Simulation summary

compound & system & theory & max. PKA displacement (E$_{PKA}$ = 11.9 eV) [Å] & max. PKA displacement (E$_{PKA}$ = 14.3 eV) [Å] & max. PKA displacement (E$_{PKA}$ = 17.2 eV) [Å] & max. PKA displacement (E$_{PKA}$ = 20.6 eV) [Å] & max. PKA displacement (E$_{PKA}$ = 24.8 eV) [Å] & max. PKA displacement (E$_{PKA}$ = 27.1 eV) [Å] \\
\hline
hafnium oxide & O knock-on, monoclinic baddeleyite structure, axes a < b < c, β = 99°, bonded to 3 Hf, 192-atom cell at 0 K, kicked along [0.79 -1 0.68], 33° from pointing at a bonded neighbour, on a line that passes 1.0 Å from the O atom 2.6 Å ahead & r²SCAN molecular dynamics & 1.87 & 2.06 & 2.26 & 2.47 & 2.77 & 3.27 \\